MgLaCu2Al in I-4m2, (100)-oriented surface, film 6.2 angstroms in thickness / HSEsol / work function 3.4 eV
MnAu2Sn6 in Immm, (001)-oriented surface, film 21.4 angstroms in thickness / DFT (r2SCAN) / work function 4.5 eV
Ba2Ag in P-3m1 / DFT-PBEsol / elastic constant C33 15.67 GPa / elastic constant C44 4.74 GPa / Poisson's ratio (Hill average) 0.312 / longitudinal speed of sound in a polycrystal 2.015 km/s / transverse speed of sound in a polycrystal 1.053 km/s / elastic Debye temperature 96.09 K
Ra2MgF6 in I4/mmm, (100)-oriented surface, film 6.1 angstroms in thickness / DFT-PBEsol / ionization potential 7.4 eV
Pb2CdSe2Te in Immm / MS-B86bl (remark: doubtful: it includes the strain energy of another functional's geometry) / formation energy -0.4 eV per atom
LaNiRuGe2 in I-4m2, neutral Ru on the Ge site (Ru_Ge), 25-atom cell, μi = μi(pure element) / DFT (r2SCAN) / formation energy 1.9 eV
SrIr2CuGa4 in R-3m, (11-20) surface, 4.2 Å film / DFT (r2SCAN) (remark: doubtful) / density of states within about 0.2 eV of the Fermi level 0.427 states/eV per atom
GdPd2Si in Pnma / SevenNet-0 (machine-learned potential) / shear modulus (Hill average) 32.28 GPa / Young's modulus (Hill average) 88.77 GPa / Poisson's ratio (Hill average) 0.375 / longitudinal speed of sound in a polycrystal 4.212 km/s / transverse speed of sound in a polycrystal 1.884 km/s / elastic Debye temperature 240.7 K
LaFe in P63/mmc, neutral missing Fe atom (V_Fe) (site 2 of 2), calculated in a cell of 32 atoms / DFT (r2SCAN) / density of states within about 0.4 eV of the Fermi level 0.946 states/eV per atom / spin polarisation near the Fermi level -17.54 % / largest spin moment on one atom 2.122 μB
LaPdSi in P63/mmc, (11-20) surface, 8.4 Å film / DFT-PBEsol / surface energy 1.4 J/m²
Co4Ni in C2/m / MACE-MPA-0 (machine-learned potential) / shear modulus (Hill average) 111.2 GPa / Young's modulus (Hill average) 283.8 GPa / Poisson's ratio (Hill average) 0.276 / longitudinal speed of sound in a polycrystal 6.341 km/s / transverse speed of sound in a polycrystal 3.526 km/s / elastic Debye temperature 526.7 K
Cu3Au-type PtNi3, substitutional W impurity at the Pt site (W_Pt), site fraction 1/8 / SCAN+rVV10 (remark: doubtful: it includes the strain energy of another functional's geometry) / substitution energy 1.0 eV
Rb2TaCl6 in Fm-3m, (111) surface, 5.7 Å film / DFT (LDA) (remark: doubtful) / work function 3.6 eV
Ag5In4 in P-1, (001)-oriented surface, film 8.8 angstroms in thickness / PET-OMAD-S (machine-learned potential) (remark: doubtful) / surface energy 0.8 J/m²
TaNb2Al in P4/mmm, (110)-oriented surface, film 11.9 angstroms in thickness / hybrid DFT (HSE06) (remark: doubtful: it includes the strain energy of another functional's geometry) / surface energy 2.4 J/m²
Co2Al5 in R-3m, (11-20)-oriented surface, film 5.5 angstroms in thickness / PBEsol+DMFT / largest lasting moment of a d shell in the paramagnet 0.811 μB / largest instantaneous moment of a d shell 1.509 μB / mass enhancement of the quasiparticles 2.063
Ti3C2O in C2/m, (010) surface, 4.5 Å film / HISS / work function 3.2 eV
Sc5S6 in C2/m, substitutional In impurity at the Sc site (In_Sc) (site 3 of 3), site fraction 1/15 / DFT (r2SCAN) / substitution energy 4.3 eV
TiNb7Al4C4 in P3m1, Mo substituting for Nb (site 3 of 7), 14.3% Mo / hybrid DFT (HSE06) / density of states within about 0.4 eV of the Fermi level 0.315 states/eV per atom
D019 WIr3 in P63/mmc, Na substituting for Ir, 1 in 18 / DFT (r2SCAN) / density of states within about 0.4 eV of the Fermi level 0.528 states/eV per atom
Heusler-type trimanganese silicide / DFT-PBEsol (remark: doubtful) / lattice constant a 5.566 Å [experiment: a = 5.722 Å (BiF3 type, superstructure cell)]
InAl4P3Sb2 in R3m, (11-20)-oriented surface, film 4.1 angstroms in thickness / sX-LDA / theoretical band gap 2.2 eV
NbFe2Pd9 in P4/mmm, neutral interstitial B (B_i), calculated in a cell of 48 atoms / DFT (r2SCAN) (remark: not the ground state) / density of states within about 0.4 eV of the Fermi level 0.591 states/eV per atom / spin polarisation near the Fermi level -44.15 % / net spin moment of the cell 35.16 μB / largest spin moment on one atom 3.567 μB
In8N3As5 in I-4m2, Si substituting for As (site 1 of 2), 1 in 10 / SOGGA / density of states within about 0.4 eV of the Fermi level 0.248 states/eV per atom
TiMo3Se3Te5 in P1 / hybrid DFT (HSE06) (remark: doubtful: the average over energy may be far from the value at the Fermi level itself, and can even change the other way) / density of states within about 0.4 eV of the Fermi level 0.300 states/eV per atom
MoWRh4 in P-1 / BLYP (remark: doubtful: it includes the strain energy of another functional's geometry) / formation energy -0.2 eV per atom
spinel GeCu2O4 in I41/amd, substitutional Se impurity at the Cu site (Se_Cu), site fraction 1/8 / DFT (LDA) (remark: not the ground state; doubtful: the run may have ended in a false, metastable or unconverged electronic or spin state) / net spin moment of the cell 0.000 μB / largest spin moment on one atom 0.000 μB
BaMgAu2Zn2 in P-3m1, (10-10) surface, 7.8 Å film / optB88-vdW / work function 1.8 eV
TaSe2H in R3m, neutral missing Ta atom (V_Ta), 28-atom cell, μi = μi(pure element) / PET-OMat-S (machine-learned potential) (remark: doubtful: it includes the strain energy of another functional's geometry) / formation energy 6.7 eV
K2NiF4-type Ca2SiO4 in I4/mmm, Ni substituting for Ca, 10% Ni / revPBE0 / theoretical widest gap near the Fermi level 4.948 eV / theoretical gap between filled and empty levels 4.948 eV / net spin moment of the cell 2 μB / largest spin moment on one atom 1.762 μB
Ti3TaMn2, (101) film, about 11 Å thick (on the ordered crystal's own axes) / DFT (LDA) / net magnetic moment 0.2 μB per atom
WRu2Zn in Fm-3m / DFT-PBEsol / density of states within about 0.4 eV of the Fermi level 0.221 states/eV per atom